Calculated properties

compound; space group; functional; gap slope with pressure [meV/GPa]; calculated gap slope with log volume [eV]; hydrostatic bulk modulus [GPa]
Bi4Sb2S9; C2/c, no. 15; r2SCAN+rVV10; -154; 3.90; 25.4